DFT results

With DD-RSH-CAM with spin-orbit coupling, we obtain for MgBr<sub>2</sub> (magnesium bromide) (P-3m1) a computed energy band gap of 7.0 eV. Experiment gives it a band gap of 8.2 eV.

Calculations on U<sub>2</sub>CoSb<sub>4</sub> (P-4m2) with DFT (r2SCAN) yield a computed energy band gap of 0.0 eV.